{"formula": "cubic MgH2", "sg": "No. 205", "case": "(211) facet", "xc": "r2SCAN", "γ_surf [J/m^2]": 0.59}